Computed values

Cr₂CoB₂ (P4/mbm, no. 127), (101) surface, thickness t = 6.5 Å by PBEsol (remark: doubtful) → magnetization M 0.07 μ_B/atom
LaMnSbO₆ (P312, no. 149), (112̄0) surface, thickness t = 5.1 Å by HISS → magnetization M 0.33 μ_B/atom
CoTi2S4 (C2/m), (100) surface, 16.4 Å film by HSE06 → magnetization M 0.34 μ_B/atom
CsUAgSe3 (Cmcm), (110) surface, 8.1 Å film by r2SCAN → magnetization M 0.33 μ_B/atom
NiAu₈ (I4/mmm, no. 139), (001) surface, thickness t = 4.0 Å by PBEsol+SOC → magnetization M 0.06 μ_B/atom
V₃PtS₇Te (R3m, no. 160) by PBEsol → magnetization M 0.20 μ_B/atom
TaRuCoGa (F4̄3m, no. 216), (110) surface, thickness t = 8.5 Å by HSE06 → magnetization M 0.27 μ_B/atom
Gd2CCl (R-3m), (11-20) surface, 7.3 Å film by BEEF-vdW → magnetization M 3.65 μ_B/atom
Co₂Pt₂Ni₃ (C2/m, no. 12), (100) surface, thickness t = 8.0 Å by HSE06 → magnetization M 1.14 μ_B/atom
Co2TlSe2 (I4/mmm), (101) surface, 7.3 Å film by BEEF-vdW → magnetization M 0.00 μ_B/atom
MnRhCoSi (F-43m), (110) surface, 8.1 Å film by r2SCAN → magnetization M 1.28 μ_B/atom
Mn₂AuC (R3̄m, no. 166), (112̄0) surface, thickness t = 8.6 Å by HSE06 → magnetization M 1.64 μ_B/atom
LaVOSe₂ (C2/m, no. 12), (010) surface, thickness t = 3.9 Å by r2SCAN → magnetization M 0.40 μ_B/atom
HfTiVSe₆ (Cm, no. 8) by r2SCAN+SOC → magnetization M 0.15 μ_B/atom
ZnReF₆ (R3̄, no. 148), (112̄0) surface, thickness t = 5.2 Å by vdW-DF-cx+U+SOC → magnetization M 0.36 μ_B/atom
CsNiI₃ (P6₃/mmc, no. 194), (101̄0) surface, thickness t = 20.5 Å by PBEsol (remark: not the ground state) → magnetization M 0.40 μ_B/atom
Ta5W4Zn, (101) film, about 13 Å thick ({510} on the underlying cubic axes), with V for the outermost Ta by r2SCAN → magnetization M 0.13 μ_B/atom
Fe₄Ir₄Mn₄Al₃Ga (P4̄3m, no. 215) by LDA → magnetization M 0.69 μ_B/atom
Fe₂CoPd₃ (P4/mmm, no. 123), (110) surface, thickness t = 3.7 Å by r2SCAN → magnetization M 1.64 μ_B/atom
Mn₃Co (Fm3̄m, no. 225), (110) surface, thickness t = 7.9 Å by r2SCAN → magnetization M 3.33 μ_B/atom
RuCoCu₂ (P4/mmm, no. 123), (110) surface, thickness t = 3.5 Å by HSE06 → magnetization M 0.91 μ_B/atom
Cr₂SbTe₆ (P3̄1m, no. 162), (112̄0) surface, thickness t = 14.0 Å by HSE06 (remark: not the ground state) → magnetization M 0.53 μ_B/atom
Co₃Ni (Pmmn, no. 59) by TM → magnetization M 1.42 μ_B/atom
NaLi₃Mn₂Br₄Cl₄ (Pm, no. 6) by LDA → magnetization M 0.71 μ_B/atom
Rb₂MnHgCl₆ (Fm3̄m, no. 225), (100) surface, thickness t = 10.8 Å by HSE06 (remark: not the ground state) → magnetization M 0.50 μ_B/atom
RuNi₅ (Pmmn, no. 59), (010) surface, thickness t = 15.0 Å by HISS → magnetization M 1.10 μ_B/atom
TiAu₂Al (P4/mmm, no. 123), (110) surface, thickness t = 6.5 Å by PBEsol → magnetization M 0.05 μ_B/atom
RbCrSe2 (R3m), (11-20) surface, 7.6 Å film by BLYP → magnetization M 0.75 μ_B/atom
Mn₃Sn (P6₃/mmc, no. 194), (0001) surface, thickness t = 6.4 Å by LDA → magnetization M 1.19 μ_B/atom
Fe2CoNi (R3m), (11-20) surface, 3.7 Å film by PBEsol → magnetization M 2.01 μ_B/atom
Co₄Ni₅ (I4/mmm, no. 139), (100) surface, thickness t = 14.7 Å by r2SCAN+rVV10 → magnetization M 1.23 μ_B/atom
TaNb₂Co₉, (0001)-oriented slab, thickness: approx. 12 Å, indexing: ordered cell by r2SCAN → magnetization M 0.52 μ_B/atom